DFT results

Task: estimate the HSE06 ΔSCF on r2SCAN+rVV10 geometries result for a C atom (in C4F5; bonded to 2 C and F; C-C 1.33 to 1.43 Å, C-F 1.37 Å) of reacted hexafluorobutadiene (split into C4F5 (on N) and F (on Si)) on amorphous Si3N4 with 4.3 NH2 and 4.3 NH per nm² (coverage 0.86 per nm²) (remark: not checked against measurements; one small patch, and a learned potential made the glass; the surface is metastable, as it has a lower form; other products may be lower; less sure, as electrons probably drifted into a level that the hole pulls down).
Answer: core-level C 1s binding-energy shift (relative to C bonded to 2 C and F in gaseous C4F6) -2.65 eV

Q: What does r2SCAN give for an O atom (neighbours Ga at 1.84 Å (which has 4 O), In at 2.13 Å (5 O), In at 2.23 Å (5 O); 2.42 Å from the defect) at interstitial H (charge -1; as H on metal; nearest metals In at 1.9 Å, In at 2.0 Å, In at 2.4 Å, Ga at 2.7 Å and Ga at 3.2 Å) in amorphous In-Ga oxide (In:Ga = 2:1) (remark: not checked against measurements; a learned potential made the glass; usually not the lowest form at this charge; without the cell's charged background, about 0.2 eV higher per unit of positive charge; with the core hole its sign may differ)?
A: The O 1s BE shift (initial state only) vs. mean O BE of the defect-free film is -0.84 eV and the defect-induced initial-state shift in the O 1s binding energy of the same atom is -0.71 eV.

Task: estimate the r2SCAN on HSE06 geometries result for substitutional titanium (TiC) in diamond (C) (charge -1, spin 1/2, about D2d symmetry, nucleus: C with 4 C at 1.52 to 1.54 Å, 5.06 Å from the atom with the most spin, mean of 8 alike).
Answer: net spin within the atom's Voronoi cell 0.001 electrons

Task: estimate the HSE06 (relaxed in HSE06) result for H interstitial defect in amorphous Ga2O3 (mean value over the sites) (remark: a learned potential made the glass; not checked against measurements; the RPA puts such levels lower in energy).
Answer: (−/+) CTL below the CBM -0.01 eV, E_CBM − ε(+1/-1), with any energy-lowering hop made in each charge state -0.01 eV and (+1/-1) transition level below the conduction band minimum (only hydride configurations counted for charge -1) -0.14 eV